Calculated properties

In2AlNP2 (space group P3m1), (11-20) surface, 5.8 Å film; PBEsol+D3(BJ) (remark: doubtful: it includes the strain energy of another functional's geometry); surface energy 1.13 J/m2
hafnium titanium silicide HfTiSi$_{4}$ (space group #38), (010) surface plane, 3.6 Å film; PBE (remark: doubtful: it includes the strain energy of another functional's geometry); surface energy 2.05 J/m2
rock salt ScN (space group #225), (001) surface plane, 13.6 Å film; PBE+D2 (remark: doubtful: it includes the strain energy of another functional's geometry); surface energy 1.58 J/m2
Gd-Y compound GdY$_{5}$ (space group #38), (010) surface plane, 3.6 Å film; PBEsol; surface energy 1.16 J/m2
NiAs-type SnCu, (10$\bar{1}$0) surface plane, 10.9 Å film; SevenNet-0 (machine-learned potential); surface energy 0.53 J/m2
GeSiO$_{4}$ (space group #109), (110) surface plane, 4.3 Å film; MACE-MPA-0+D3(BJ) (machine-learned potential); surface energy 1.26 J/m2
InAlPSb (space group #160), (11$\bar{2}$0) surface plane, 6.3 Å film; PET-OMAD-S (machine-learned potential); surface energy 0.50 J/m2
NbSeBr (space group #216), (001) surface plane, 10.3 Å film; PBEsol; surface energy 0.24 J/m2
ZrPdSn (space group F-43m), (110) surface, 11.2 Å film; PBE (remark: doubtful: it includes the strain energy of another functional's geometry); surface energy 1.65 J/m2
S (space group #65), (001) surface plane, 10.3 Å film; PBE+D3(BJ); surface energy 0.27 J/m2
BiCuSeO (space group P4/nmm), (100) surface, 7.9 Å film; PET-OMAD-S (machine-learned potential); surface energy 0.53 J/m2
hafnium titanium molybdenum carbide Hf$_{2}$TiMoC$_{4}$ (space group #12), (010) surface plane, 6.3 Å film; r2SCAN (remark: doubtful: it includes the strain energy of another functional's geometry); surface energy 3.28 J/m2
CdHgAsI (space group #160), (11$\bar{2}$0) surface plane, 8.9 Å film; vdW-DF-cx (remark: doubtful: it includes the strain energy of another functional's geometry); surface energy 0.29 J/m2
hexagonal LuSi$_{2}$, (11$\bar{2}$0) surface plane, 4.1 Å film; PET-OMat-S (machine-learned potential); surface energy 0.88 J/m2
InGa3AsPSb2 (space group Cm), (010) surface, 6.3 Å film; PBEsol; surface energy 0.59 J/m2
strontium nitride SrN$_{2}$ (space group #139), (001) surface plane, 12.6 Å film; PET-OMAD-S (machine-learned potential); surface energy 0.60 J/m2
3C-Ag, (001) surface plane, 10.1 Å film; rev-vdW-DF2 (remark: doubtful: it includes the strain energy of another functional's geometry); surface energy 1.06 J/m2; vs observed: Ag (Fm-3m): mean surface energy = 1.086 J/m²
FeCoNi2B2 (space group Fmm2), (110) surface, 5.4 Å film; LDA (remark: doubtful: it includes the strain energy of another functional's geometry); surface energy 3.35 J/m2
AgCuSn (space group I4/mmm), (001) surface, 6.4 Å film; PBE; surface energy 0.39 J/m2
NbPSe (space group Immm), (001) surface, 12.4 Å film; SevenNet-0 (machine-learned potential); surface energy 1.16 J/m2
Al2SbP (space group R3m), (11-20) surface, 4.1 Å film; PBEsol; surface energy 0.56 J/m2
Hf$_{2}$Mo$_{2}$CN (space group #65), (100) surface plane, 10.4 Å film; PBEsol; surface energy 2.36 J/m2
Ga$_{5}$P$_{4}$As (space group #160), (11$\bar{2}$0) surface plane, 3.9 Å film; MACE-MPA-0 (machine-learned potential); surface energy 0.63 J/m2
GeSb$_{2}$Se$_{4}$ (space group #166), (11$\bar{2}$0) surface plane, 9.6 Å film; PET-OMAD-S (machine-learned potential) (remark: doubtful: the cell's symmetry or starting geometry may have kept it from a lower structure); surface energy 0.19 J/m2
rock salt MnO, (110) surface plane, 6.3 Å film; PBE (remark: not the ground state); surface energy 1.11 J/m2
gallium aluminum phosphide GaAlP$_{2}$ (space group #115), (100) surface plane, 5.8 Å film; PET-OMat-S (machine-learned potential); surface energy 0.86 J/m2
AlTaO4 (space group C2/c), (010) surface, 15.0 Å film; revTPSS (remark: doubtful: it includes the strain energy of another functional's geometry); surface energy 1.80 J/m2
GeTe (space group #62), (100) surface plane, 12.0 Å film; PBE; surface energy 0.09 J/m2
rutile-type SiO$_{2}$, (001) surface plane, 8.1 Å film; non-SCC DFTB (tight binding) (remark: doubtful: the cell isn't fully relaxed); surface energy 2.24 J/m2; vs observed: SiO2 (phase not stated): mean surface energy = 0.307 J/m² (silica)
MgZn3O4 (space group P3m1), (11-20) surface, 8.1 Å film; PBEsol; surface energy 1.14 J/m2
Heusler Co$_{2}$FeGe (space group #225), (110) surface plane, 4.0 Å film; LDA (remark: doubtful: it includes the strain energy of another functional's geometry); surface energy 2.31 J/m2
α-NaS (space group #189), (10$\bar{1}$0) surface plane, 4.4 Å film; PBEsol; surface energy 0.43 J/m2